Simulation summary

Ta_{V}⁰ in VHfTaC3 [P3m1] (24 atoms per supercell) was studied in r2SCAN, where its DOS within ~0.4 eV of E_F equals 0.302 states/eV per atom.